First-principles data

Calculations on a neutral missing Ag atom (site 2 of 7) in BiAg14Au (Amm2) (32-atom cell, from the pure elements) with r²SCAN yield a formation energy of 0.91 eV.
Calculations on Ga on the In site in In4Ag2Sc (P4/mmm) (1 in 16) with r²SCAN yield a lattice constant a of 4.651 Å, a lattice constant c of 7.062 Å, a mean distance from the doped site to its 11 nearest neighbours of 3.054 Å and a change in volume per atom of -1.083 %.